Calculated properties

an intermediate of the gas-phase ligand exchange B(CH2CH3)(CH3)2 + Zn(C2H5)2 → B(CH2CH3)2(CH3) + Zn(C2H5)(CH3), singlet, with both the old and the new bonds by ωB97X-D3(BJ) => MBO of the extra C–Zn bond between the two reactants 0.19, Hirshfeld partial charge summed over the first reactant's atoms -0.25 e